{"compound": "tetragonal BaSr₃Zn₂", "space_group": "#99", "system": "-1% [001] uniaxial strain", "method": "PBEsol+D3(BJ)", "N(E) within ~0.2 eV of EF [states/eV per atom]": 0.805, "strain energy per atom [meV per atom]": 0.374, "longitudinal stress in uniaxial tension (+) or compression (−) [GPa]": -0.339}
{"compound": "orthorhombic CoIrRuTa", "space_group": "#47", "method": "PET-OMat-S (machine-learned potential)", "lowest optical phonon frequency at Γ (imaginary shown as negative) [1/cm]": 115.9}
{"compound": "rhombohedral Ga₅In₂N₆Sb", "space_group": "#160", "method": "HSE06", "calculated bandgap energy [eV]": 0.00}
{"compound": "tetragonal Ga₅NP₄", "space_group": "#82", "method": "PBEsol", "single-crystal elastic constant C13 [GPa]": 71.74, "single-crystal elastic constant C33 [GPa]": 151.8, "single-crystal elastic constant C44 [GPa]": 76.02, "VRH Poisson's ratio": 0.250, "Vickers hardness (empirical model) [GPa]": 8.879, "isotropic aggregate VP [km/s]": 6.268}